DFT results

B3LYP-D4/C-PCM gives the first transition state in the aqueous cleavage of the Ge-Si bond of Ge(SiH3)(OH)2-SiH3 (a cluster model of SiGe) by two HF (3 further explicit waters, etchant at 1 mol/L, its parts already together, direct path with no adduct; at this point: Ge-F forms and Ge-Si breaks) a d(Ge–Si) for the bond to the leaving group of 3.673 angstrom, an absolute value of the imaginary frequency of 46 1/cm, a germanium–fluorine separation along the forming bond of 1.806 angstrom and an angle θ between the incipient bond and the bond to the leaving group (LG) of 161 degrees.

B3LYP-D4/C-PCM predicts that the first transition state in the aqueous oxidation of the Ge-Si bond of GeH2(OH)-SiH3 (a cluster model of SiGe) by peracetic acid (3 further explicit waters, etchant at 1 mol/L, multistep oxidation; at this point: Si-O forms) has a d(Ge–Si) for the bond to the leaving group of 2.392 angstrom and an absolute value of the imaginary frequency of 32 1/cm.

B3LYP-D4/C-PCM gives the first transition state in the aqueous oxidation of the Ge-Si bond of Ge(SiH3)(OH)2-SiH3 (a cluster model of SiGe) by H2SO5 (3 further explicit waters, etchant at 1 mol/L, its parts already together, multistep oxidation; at this point: Ge-O forms and H transfer) a d(Ge–Si) for the bond to the leaving group of 2.406 angstrom, an absolute value of the imaginary frequency of 381 1/cm, a germanium–oxygen separation along the forming bond of 2.150 angstrom and an angle θ between the incipient bond and the bond to the leaving group (LG) of 90 degrees.